Simulation summary

## cubic NbPtGa (F4̄3m), +2% [001] uniaxial strain, lateral dimensions fixed
LDA results
strain energy: 5.327 meV/atom
tension-positive uniaxial stress: 4.936 GPa